Computed values

- SrPbRu2O6 (space group I-42m), -1% equibiaxial strain in (110): DFT (PBEsol) net spin moment 0.28 μB/atom
- Cu2SeBr2 (space group Pmmm): rev-vdW-DF2 cell parameter along the b axis 3.759 Å, c-axis lattice parameter 9.376 Å, calculated density 4.655 g cm⁻³, mean nearest-neighbor separation 2.370 Å
- CdZnO2 (space group P-4m2), +2.4% biaxial strain in the (001) plane: hybrid DFT (HSE06) calculated energy gap 1.50 eV
- Nb5As4 (space group I4/m): AM05 atomic volume 18.3 A^3/atom
- NbRuCo (space group Imma): PET-OMat-S (machine-learned potential) formation energy from the elements -0.09 eV/atom
- Ta3WC4 (space group P-1), C2/m configuration, 42% heteroatomic pairs: TPSS density of states within about 0.4 eV of the Fermi energy 0.319 states/eV per atom
- Hg6S5Se (space group P3m1): PET-MAD-S 1.6 (machine-learned potential) C44 10.34 GPa
- La2FeAlO6 (space group P4/mmm): rSCAN net spin moment 0.47 μB/atom
- ordered Al2Mg0.5Zn0.5S4 (space group F-43m): MACE-MPA-0 (machine-learned potential) formation energy from the elements -1.10 eV/atom
- Sn2Ti2S7Se (space group P3m1): PBE+D3(BJ) calculated density 4.237 g cm⁻³, mean nearest-neighbor separation 2.512 Å, a-axis lattice constant 3.550 Å, c-axis lattice parameter 22.86 Å, mean Ti-site bond distance (CN = 6) 2.455 Å
- calcium phosphide (Ca3P2) (space group P-3m1), +1% uniaxial strain parallel to [11-20]: DFT (PBEsol) mean ε_trans -0.780 %
- Ba4ScNbSe8 (space group C2/m): PET-MAD-S 1.6 (machine-learned potential) formation energy from the elements -1.94 eV/atom